Task: estimate the LAK on r²SCAN geometries result for an O atom (bonded to 1 In and 2 Ga; 3.11 Å from the defect) at an O vacancy holding one H (charge -1; as H on metal; the missing O was bonded to 1 In and 2 Ga; nearest metals Ga at 1.6 Å, In at 2.3 Å, Ga at 2.6 Å, Zn at 3.5 Å and Ga at 3.5 Å) in reduced-density amorphous InGaZnO4 (ρ = 5.53 g cm⁻³) (remark: such values missed their lab check; a learned potential made the glass; metals trap two of the electrons, and in HSE06 such forms are almost never as stable as charge +1; includes a lasting rearrangement of the glass).
Answer: quadrupole coupling C_Q of ¹⁷O 2.95 MHz